First-principles data

amorphous In-Ga oxide (In:Ga = 1:2), Ga atom (bonded to 6 O; to 5 O without the defect; 3.92 Å from the defect) at interstitial H (charge -1; as a hydroxyl; nearest metals Ga at 2.5 Å, In at 2.6 Å, Ga at 2.7 Å, In at 2.7 Å and In at 3.5 Å)
functional: HSE06 on r²SCAN geometries
remark: such values missed their lab check; a learned potential made the glass; metals trap two of the electrons, and in HSE06 such forms are almost never as stable as charge +1; includes a lasting rearrangement of the glass
⁷¹Ga quadrupolar coupling constant C_Q: 17.0 MHz

CoCp2 adsorbed on bare cubic TaN(100), distorted, undissociated, 0.65 molecules/nm²
functional: r²SCAN+rVV10
remark: the program warned about an electronic state; partly dissociated, with a bond stretched by over 18%; the thin slab distorts; the surface is metastable, as it has a lower form
energy cost of deforming the surface to its adsorbed geometry: 1.00 eV
energy cost of distorting the adsorbate from its free geometry to its adsorbed geometry: 4.75 eV
interaction energy of the deformed adsorbate and surface: -7.85 eV
change in nonlocal dispersion energy on adsorption: -1.05 eV

CH3CCHCCH3 on the Al/Rh-terminated (110) surface of RhAl
functional: rev-vdW-DF2
minimum bond length from adsorbed-species carbon to surface rhodium: 2.02 Å
longest carbon-carbon bond length in the adsorbate: 1.50 Å

gaseous CuH(hfac)⁺, singlet, rearranged, cation of: (hexafluoroacetylacetonato)hydridocopper
functional: ωB97X-D3(BJ)
Hirshfeld charge q(Cu): 0.61 e

(111) silicon with a SiO2 overlayer, Si dangling bond (backed by three Si, a centre of the Pb family) near the interface, Fermi level at the VBM of Si, H2 molecules as reference, 0.8 Å into Si from interface 2
functional: HISS
remark: one site in one model; not checked against measurements
ΔEf (q = +1) from the H-terminated site: 1.07 eV
ΔEf (q = 0) from the H-terminated site: 1.26 eV
ΔEf (q = -1) from the H-terminated site: 2.56 eV

bare molybdenum(110), reaction [C4H10N]* + MoCl5 → Cl* + [C4H10N]MoCl4* at a full inhibitor layer of butylamine (bound by BuNH2 → C4H10N* + ½ H2; 5.9 per nm²), less one molecule per cell,, at a gas pressure of 10 Pa, in a 1.54 nm² simulation cell
functional: transition-state theory on r²SCAN+rVV10
remark: not checked against measurements; from a constrained structure, not a true saddle; the adsorbed precursor is ionized, so this holds only at about one per cell; the top may be a constrained point on the way into the layer; with estimated vibrations
log10(r_net / s⁻¹) per site at 250 °C, competing reactions neglected: 4.1
log10(r_net / s⁻¹) per site at 400 °C, competing reactions neglected: 4.1
log10(r_net / s⁻¹) per site at 550 °C, competing reactions neglected: 4.0

OH-terminated 4H-SiC(0001) (one OH per surface Si atom), band of the Si-O stretch of OH bonded to Si (mixed with the motion of the slab's own bonds; the higher in wavenumber of 2 such; one mode per cell), in-plane cell area of 1.0 nm²
functional: r²SCAN+rVV10
remark: an idealized termination
avg. bond length (stretching bonds): 1.654 Å
Cartesian force constant of the bonded pair projected onto the bond axis: 23.5 eV/Å²
portion of the band attributable to the stated motion: 69 %

[Ni(OH)4]²⁻ in aqueous solution, distorted tetrahedral, triplet
functional: ωB97M-V/SMD//B3LYP-D4 with no outer waters
HOMO energy: -8.467 eV
LUMO energy (may be a diffuse state): 0.960 eV
continuum solvation free energy ΔG_solv: -965.2 kJ mol⁻¹
μ about the COM: 4.89 D

an isolated pair of neutral Be and Nb atoms, lowest electronic state found, classical scattering by the repulsive part of the potential, by centre-of-mass energy
functional: scalar-relativistic PBE0
remark: not checked against measurements
transport cross-section σtr at E = 100 eV: 2.23 Å²
transport cross-section σtr at E = 300 eV: 1.20 Å²
transport cross-section σtr at E = 1000 eV: 0.529 Å²
transport cross-section σtr at E = 3000 eV: 0.212 Å²

amorphous-phase Ga2O3, O atom (bonded to 3 Ga; to 4 Ga without the defect; 1.69 Å from the defect) at an O vacancy (charge +2; the missing O was bonded to 3 Ga; nearest metals Ga at 1.7 Å, Ga at 2.0 Å, Ga at 2.0 Å, Ga at 3.0 Å and Ga at 3.5 Å)
functional: r²SCAN
remark: such values missed their lab check; a learned potential made the glass; includes a lasting rearrangement of the glass
C_Q(¹⁷O): 5.79 MHz
EFG asymmetry parameter η: 0.28

amorphous In-Ga-Zn-O (In:Ga:Zn = 3:1:1), O atom (bonded to 4 In at 2.18 to 2.30 Å), pristine structure from quench run 2
functional: r²SCAN with semicore states
remark: such values missed their lab check; a learned potential made the glass
C_Q(¹⁷O): 2.36 MHz

an isolated pair of neutral Na and Au atoms, lowest electronic state found, classical scattering by the repulsive part of the potential, Na striking Au at rest, by laboratory energy
functional: scalar-relativistic r²SCAN
remark: not checked against measurements
nuclear stopping cross-section Sn(E) at E = 112 eV: 79.1 eV Å²
nuclear stopping cross-section Sn(E) at E = 335 eV: 143 eV Å²
nuclear stopping cross-section Sn(E) at E = 1117 eV: 245 eV Å²
nuclear stopping cross-section Sn(E) at E = 3350 eV: 366 eV Å²